Ti3In2Al (space group P4/mmm)
functional: PBEsol
formation energy: -0.28 eV per atom

omeiite (As2Os) (space group Pnnm, no. 58)
functional: LDA
remark: doubtful: it includes the strain energy of another functional's geometry
formation energy: -0.23 eV per atom

cesium lead zinc selenide (Cs2PbZn2Se4) (space group C2/m, no. 12)
functional: BLYP
remark: doubtful: it includes the strain energy of another functional's geometry
formation energy: -0.85 eV per atom

Al2B3P4Sb (space group R3m, no. 160)
functional: r2SCAN+SOC
formation energy: -0.19 eV per atom

LuZrSbO6 (space group P312)
functional: r2SCAN+D3(BJ)
formation energy: -2.92 eV per atom

TaW5Rh2 (space group P-4m2)
functional: MACE-MPA-0 (machine-learned potential)
formation energy: -0.02 eV per atom

B2GeSnV4 (space group P-6m2, no. 187)
functional: SCAN
formation energy: -0.35 eV per atom

Cd2InKS2Se2 (space group Fmm2, no. 42)
functional: r2SCAN
formation energy: -0.89 eV per atom